{"compound": "symmetric [1-210] tilt GB on the (20-25) plane in hcp Ti", "method": "r2SCAN meta-GGA", "remark": "not checked against measurements; r2SCAN puts another bulk phase lower; may depend on the cell's size", "Griffith work of fracture to the crystal's plain, relaxed surfaces [J m-2]": 3.50}